According to DFT-r2SCAN, LiGaSe2 (I-42d) has an electron band mass of 0.28 mₑ. At the SCAN level, monoclinic ordered HfSn0.5Ge0.5O4 (Pm) shows an electron band mass of 0.47 mₑ. According to rev-vdW-DF2, a two-dimensional (2D) nanosheet of orthorhombic ordered InCl0.5Br0.5 (Amm2) (2 layers thick) has an electron band mass of 0.28 mₑ. According to r2SCAN+rVV10, monoclinic ordered Sn0.375Ge0.625S0.5Se0.5 (Pm) (remark: doubtful: differences from other cells or methods may come from unequal k-meshes, smearings or other settings) has an electron band mass of 0.45 mₑ. At the DFT (LDA) level, AgInI2 (I4/mcm) shows an electron band mass of 0.35 mₑ. At the optB88-vdW level, Zn4Se3Te (Amm2) shows an electron band mass of 0.07 mₑ. At the DFT-PBE level, rhombohedral Hf3Si3N8 (R3) shows an electron band mass of 0.97 mₑ. According to DFT-r2SCAN, monoclinic ordered Sc0.5Al0.5N (Cm) has an electron band mass of 0.38 mₑ.